formula, symmetry, case, method, remark, result
InAl2P2Sb (100) surface, "I-4m2, no. 119", 4.1-Å-thick slab, sX-LDA, -, computed minimum direct energy gap 1.716 eV
PuRh2Si2, "I4/mmm, no. 139", -, LDA, not the ground state, DOS within ~0.4 eV of EF 1.624 states/eV per atom; spin polarization around the Fermi energy 71.37 %; largest atomic spin magnetic moment 4.824 μB
TiCo2Sn (110) surface, "P4/mmm, no. 123", 4.3-Å-thick slab, LDA, doubtful: it includes the strain energy of another functional's geometry, surface energy γ 1.4 J/m^2
Ag2Al2S3Te, "C2, no. 5", -, HSE06, -, volume per atom 23 A^3/atom
SrY2Te4, "Cmcm, no. 63", -, HSE06, -, E_form -1.8 eV atom⁻¹
TaWMo2N4, C2, -, HSEsol, -, DOS within ~0.4 eV of EF 0.422 states/eV per atom
ThOHCl, "R-3m, no. 166", "two-dimensional structure, 2 ML", LDA, -, EA 4.2 eV
TeSe5, "C2, no. 5", "neutral Te self-interstitial (Te_{i}), Te-rich limit, 36-atom supercell", PBEsol, -, energy of formation 1.9 eV
Na2Li2ZrO4, C2/m, -, PBEsol, -, E_form -2.4 eV atom⁻¹
VGeSb (100) surface, "P4/nmm, no. 129", 7.2-Å-thick slab, PBEsol, -, work function Φ 4.5 eV
AgBC4N4, "P-43m, no. 215", "Al-for-B substitution (Al_{B}), 1 of 4 replaced", HSE06, -, computed largest energy gap near the Fermi level 5.633 eV; computed energy of the lowest unoccupied state relative to the highest occupied state 5.633 eV
LuHOSe, "P2_1/m, no. 11", -, MACE-MPA-0+D3(BJ) (machine-learned potential), without LO-TO splitting, highest-frequency Γ mode without LO–TO splitting 3227 cm-1
CrPdAs (10-10) surface, "P-62m, no. 189", 11.2-Å-thick slab, PET-OMat-S (machine-learned potential), -, surface energy γ 0.9 J/m^2
Hf2Nb4C3, "C2/m, no. 12", -, PBEsol+DMFT, -, largest long-lived d-shell local moment in the paramagnetic state 0.058 μB; largest instantaneous d-shell magnetic moment 1.687 μB; quasiparticle mass enhancement 1.055
Cs2BaCd2O4, C2/m, -, SCAN+rVV10, -, electron effective mass m* 0.39 m0
Ba2PtNi (11-20) surface, "R3m, no. 160", 8.6-Å-thick slab, LDA, doubtful: it includes the strain energy of another functional's geometry, surface energy γ 0.9 J/m^2